- ZrPd2Al5 (I4/mmm): r²SCAN plasma frequency 3.98 eV, rms Fermi velocity 7.24 ×10⁵ m/s, resistivity times mean free path 23.2 ×10⁻¹⁶ Ω m², lowest plasma frequency 2.69 eV, highest plasma frequency 4.49 eV, resistivity times mean free path along best axis 18.6 ×10⁻¹⁶ Ω m²
- Sc6InAl5 (Immm, No. 71): r²SCAN states at the Fermi level per eV per atom of its element (Sc 3d) 0.57, states at the Fermi level per eV per atom of its element (In 5s) 0.018, states at the Fermi level per eV per atom of its element (In 5p) 0.084, states at the Fermi level per eV per atom of its element (Al 3p) 0.097
- phenakite-type LiZnAsO4: r²SCAN mean Bader charge (Li) 0.90 e, mean Bader charge (Zn) 1.38 e, mean Bader charge (As) 2.85 e, mean Bader charge (O) -1.28 e
- Sc2Cr4Al3C3 (C2/c, No. 15): r²SCAN plasma frequency 1.42 eV, rms Fermi velocity 1.84 ×10⁵ m/s, resistivity times mean free path 49.8 ×10⁻¹⁶ Ω m², lowest plasma frequency 1.21 eV, highest plasma frequency 1.54 eV, resistivity times mean free path along best axis 42.8 ×10⁻¹⁶ Ω m²
- Co4NiRh2Pt2 (C2/m, No. 12): r²SCAN states at the Fermi level 0.74 per eV per atom
- MgPd3B (P4/mbm): r²SCAN states at the Fermi level 0.37 per eV per atom
- K2Ta3Cl9 (C2/m, No. 12): r²SCAN+rVV10 electrons per atom (filled shells, K 3p) 6.0, band centre from the valence band top (filled shells, K 3p) -13.82 eV, electrons per atom (filled shells, Ta 5d) 3.5, band centre from the valence band top (filled shells, Ta 5d) -3.20 eV, electrons per atom (filled shells, Cl 3p) 5.4, band centre from the valence band top (filled shells, Cl 3p) -4.52 eV
- Pt4Cu5Ge (P-1, No. 2): r²SCAN electrons per atom (filled shells, Ge 4p) 2.9, band centre from the Fermi level (filled shells, Ge 4p) -5.20 eV
- calcium tetraboride (P4/mbm, No. 127): r²SCAN states at the Fermi level per eV per atom of its element (Ca 3d) 0.19, states at the Fermi level per eV per atom of its element (B 2p) 0.11
- Cs3Pb2Br4Cl3 (Imm2, No. 44): r²SCAN+rVV10 shifted to the HSE06 gap refractive index at 589 nm (along a) 1.96, refractive index at 589 nm (along b) 1.96, refractive index at 589 nm (along c) 2.12
- Tl3UF7 (Cm, No. 8): r²SCAN+U electrons per atom (filled shells, Tl 6s) 1.8, band centre from the valence band top (filled shells, Tl 6s) -3.84 eV, electrons per atom (filled shells, Tl 6p) 0.4, band centre from the valence band top (filled shells, Tl 6p) -4.79 eV, electrons per atom (filled shells, U 6d) 1.2, band centre from the valence band top (filled shells, U 6d) -5.64 eV
- ordered Hf0.5Zr0.5 (P-6m2, No. 187): r²SCAN quadrupole coupling size (Zr) 15.2 MHz, highest NQR line (Zr) 4.57 MHz
- C12H15Cl2CoN4O (P-1, No. 2): r²SCAN+rVV10 formation energy -0.24 eV/atom
- Mn2CoGe (P4/mmm, No. 123): r²SCAN log moment slope with log volume 0.42, hydrostatic bulk modulus 131 GPa
- BaCeCuSeS2 (Cmcm, No. 63): r²SCAN+rVV10 magnetic moment 0.00 μB/atom
- Mg2Ga6Ge (Immm, No. 71): r²SCAN field gradient Vzz (Mg) -0.31 ×10²¹ V/m², field gradient's asymmetry (Mg) 0.84, quadrupole coupling size (Mg) 1.47 MHz, highest NQR line (Mg) 0.400 MHz, field gradient Vzz (Ge) -6.17 ×10²¹ V/m², field gradient's asymmetry (Ge) 0.74